Calculated properties

Formula  Symmetry  Functional  Vzz(Ac) [×10²¹ V/m²]  ηQ(Ac)
Sr₂AcPaP₄  P2/m, monoclinic  r²SCAN+rVV10  14.5  0.83